HSE06+D3 gives a 2D sheet of ZrSn₂S₅Se in Cm, #8 (N = 2 layers) an ionization potential of 6.7 eV. GAM gives the (112̄0) Sr₂CN₂F₂ surface in P3̄m1, #164 (6.0 Å thick film) an ionization potential of 3.7 eV. r2SCAN0 gives H₈CdCuO₄Cl₄ in P1̄, #2 a calculated gap between filled and empty levels of 4.703 eV and a largest spin moment on one atom of 0.754 μB. SOGGA predicts that Sc₆Ga₂N in Fm3̄m, #225 has a calculated band gap of 0.0 eV. r²SCAN gives Sn6Se3S2 in C2/m a formation energy of -0.3 eV per atom. GGA-PBEsol predicts that the (010) Y₆GaTe₅ surface in C2/m, #12 (19.2 Å thick film) has a density of states within about 0.2 eV of the Fermi level of 0.534 states/eV per atom. GGA-PBEsol predicts that a substitutional lithium impurity at the gold site in Zr₃Au in P4/mmm, #123 (on 1 of 8 sublattice sites) has a density of states within about 0.4 eV of the Fermi level of 0.838 states/eV per atom. HSE gives the (112̄0) ordered Mg₀.₂₅Cd₀.₅Hg₀.₂₅Te surface in R3m, #160 (4.6 Å thick film) an ionization potential of 5.9 eV. GGA-PBEsol gives a substitutional gold impurity at the palladium site (next to 8 Pd and 4 Ti) in ScTiPd₆ in P4/mmm, #123 (on 1 of 24 sublattice sites) (remark: doubtful) a density of states within about 0.4 eV of the Fermi level of 0.476 states/eV per atom. HSE predicts that the (101) Zr₃NbPd₂ surface in P4/mmm, #123 (12.7 Å thick film) has a calculated band gap of 0.0 eV. GGA-PBEsol gives a neutral germanium antisite on the iron site (site 2 of 2) in Fe₆AlGe in P6̄m2, #187 (24 atoms per supercell) a density of states within about 0.4 eV of the Fermi level of 0.897 states/eV per atom, a spin polarisation near the Fermi level of -27.65 %, a net spin moment of the cell of 32.96 μB and a largest spin moment on one atom of 2.080 μB. r2SCAN+rVV10 gives Ca₂Cu₃ in P3̄m1, #164 a density of states within about 0.2 eV of the Fermi level of 0.492 states/eV per atom.